DFT results

r²SCAN run on RhZn2 (Pnma) finished: net spin moment = 0.00 μB/atom
r2SCAN+rVV10 run on Tl2AlSe2Br (110) surface (I-4m2, tetragonal) finished: ionization potential (semilocal DFT) = 5.30 eV, EA (semi-local DFT) = 3.91 eV
r²SCAN run on Gd2Ru2Al (Cmce) finished: maximum atomic magnetic moment μ_max = 7.10 μ_B, μ0M = 1.62 T, absolute DOS spin polarization at EF = 33 %, lowest energy among non-FM spin configurations, referenced to FM = 18 meV per magnetic atom
r2SCAN+rVV10 run on NaN3 (01-12) surface (R-3m, rhombohedral) finished: E_vac − E_VBM = 5.47 eV
r²SCAN run on KCuNb2O6 (C2/m, monoclinic), no spin finished: atomic volume = 15.0 Å3/atom
PBE-D3(BJ) run on FER-SiO2 at T = 220 K, p = 6 bar finished: ΔE vs. quartz = 10.3 kJ/mol per T
PBE run on TiN (100) surface finished: surface energy per unit area = 1.27 J m⁻²
r2SCAN+rVV10 run on YRh5 (P6/mmm), (10-10) surface finished: surface energy per unit area = 2.22 J m⁻²
r²SCAN run on double perovskite Ba2ScTaO6 (100) surface finished: surface energy per unit area = 1.23 J m⁻²
r2SCAN+rVV10 run on LiNbCl6 (R-3, rhombohedral) finished: atomic volume = 22.9 Å3/atom
PBE run on CaAu (Pm-3m), (111) surface finished: WF = 3.04 eV
PBEsol run on Mn3InC (Pm-3m, cubic) finished: net spin moment = 0.85 μB/atom